Simulation summary

compound; symmetry; functional; remark; electrons' part of the Pockels coefficient (r51) [pm/V]; electrons' part of the Pockels coefficient (r42) [pm/V]; electrons' part of the Pockels coefficient (r13) [pm/V]; electrons' part of the Pockels coefficient (r23) [pm/V]; electrons' part of the Pockels coefficient (r33) [pm/V]; electrons' part of the Pockels coefficient (r53) [pm/V]
Cu₂ZnSiSeS₃; Cm; r2SCAN meta-GGA; signs depend on the cell's orientation; -0.49; 0.23; -0.51; 0.25; -0.36; -0.13